{"compound": "Si dangling bond (backed by one Ge, one O and one Si) near the interface of HfO2/SiO2 on Si0.5Ge0.5(001) strained to Si", "system": "0.4 Å into the Si0.5Ge0.5 from interface 4, the lower (001) face of Si0.5Ge0.5 against SiO2, total charge 0, reaction: among the atoms of Si• + HF, a step that breaks Hf-F and forms Si-F", "method": "RPBE + transition-state theory with a kT/h prefactor", "remark": "one path at one site in one model; a more direct path may be much lower; the products have a lower arrangement; not checked against measurements", "log10 k_rev [s⁻¹] at 125 °C": 5.1, "log10 k_rev [s⁻¹] at 400 °C": 8.5}